formula & space group & case & functional & remark & result \\
\hline
Nb5Pd2 (100) surface & I4/mmm & film thickness 8.2 Å & MS-PBEl & - & average DOS within approximately ±0.2 eV of the Fermi level 1.036 states/eV per atom \\
Nb2B3 & C2/c & Ga substituting for B (site 1 of 3), 1 in 30 & MACE-MPA-0 (machine-learned potential) & - & energy of substitution 3.40 eV \\
Ba5Se2S2Te & Cm & - & r²SCAN & - & enthalpy of formation -2.32 eV/atom \\
RhZn (110) surface & Pm-3m & film thickness 18.9 Å & BLYP & doubtful: the k-mesh, or the interpolation on it, may be too coarse & average DOS within approximately ±0.2 eV of the Fermi level 0.720 states/eV per atom \\
Zr3Ti2Ir3 & P63/mcm & neutral titanium antisite on the iridium site, supercell of 32 atoms & HSE06 & - & average DOS within approximately ±0.4 eV of the Fermi level 0.789 states/eV per atom \\
dittmarite-type KH2CoPO5 & - & - & PBEsol+DMFT & - & largest local d moment surviving at long times in the paramagnet 2.884 μB; largest instantaneous d-shell magnetic moment 2.904 μB \\
TlOCl & Pmmn & freestanding sheet, 1-layer slab & r2SCAN+D3(BJ) & - & conduction band minimum below the vacuum level 6.39 eV \\
c-Hf3N4 & - & neutral interstitial nitrogen, supercell of 28 atoms & LDA & - & total spin magnetic moment of the cell 0.988 μB; max. atomic spin moment ms 0.141 μB \\
ZrV2SnSe8 & C2 & - & vdW-DF-cx & doubtful: it includes the strain energy of another functional's geometry & enthalpy of formation -0.75 eV/atom \\
FeBi2HfO6 & P21/c & Sn substituting for Bi, 1 in 8 & HSE06 & doubtful: it includes the strain energy of another functional's geometry & energy of substitution 0.27 eV \\
HfRuCoAl & F-43m & zinc incorporated on the aluminum sublattice, substituted fraction x = 1/8 & LDA & doubtful: it includes the strain energy of another functional's geometry & energy of substitution 1.35 eV \\
L12 ZrAl3 & Pm-3m & neutral zirconium-site vacancy, supercell of 32 atoms & r²SCAN & - & average nearest-neighbor outward relaxation at the defect site -0.071 Å; largest host-atom relaxation distance 0.071 Å \\
Sr5N2S2 (010) surface & C2/m & film thickness 9.7 Å & HSE06 & - & mean nearest-neighbour (NN) spacing 2.607 Å; distance between the top and bottom atomic planes of the slab 7.455 Å; shortest interatomic contact 2.462 Å \\
V & Im-3m & substitutional platinum atom, Pt doping level: 12.5% & PBEsol & - & average DOS within approximately ±0.4 eV of the Fermi level 1.120 states/eV per atom \\
Hf2N2O & I4/mmm & chlorine incorporated on the oxygen sublattice, substituted fraction x = 1/5 & r²SCAN & - & unit-cell edge length a 4.017 Å; lattice parameter c 10.90 Å; average distance from the dopant site to its 2 nearest neighbors 2.421 Å; change in cell volume per atom 2.563 % \\
B6P & R-3m & - & WC & - & hole conductivity effective mass (directional harmonic mean) 0.717 mₑ \\
Mg2MnGaN4 & Pmn21 & neutral nitrogen-site vacancy (site 3 of 3), 32-atom cell, μi = μi(pure element) & HSE06 & doubtful: it includes the strain energy of another functional's geometry & energy of formation 1.39 eV \\
KMg2Cd2As3 (11-20) surface & R-3m & film thickness 8.8 Å & HISS & - & conduction band minimum below the vacuum level 3.17 eV \\
Fe6CoGe & P4/mmm & neutral Fe vacancy (site 1 of 3), 32-atom cell & PBEsol & - & average nearest-neighbor outward relaxation at the defect site -0.065 Å; largest host-atom relaxation distance 0.066 Å \\
NiCuAl2 & R3m & (11-20) surface, 6.8 Å film & LDA & - & calculated bandgap 0.00 eV \\
Zr5NbC6 & C2/m & - & PBEsol & - & mean atomic volume 12.4 Å^3/atom \\
6R-CaSi2 & - & strontium incorporated on the calcium sublattice, substituted fraction x = 1/8 & r²SCAN & - & unit-cell edge length a 3.880 Å; lattice parameter c 30.59 Å; average distance from the dopant site to its 7 nearest neighbors 3.135 Å; change in cell volume per atom 1.371 % \\
Mg2Zn3O5 & C2 & - & PBEsol & - & static dielectric constant ε0 8.0 \\
Ba5Sr4Ca4 & P-1 & neutral Ca vacancy (site 1 of 2), 26-atom cell & HISS & - & average DOS within approximately ±0.4 eV of the Fermi level 1.130 states/eV per atom \\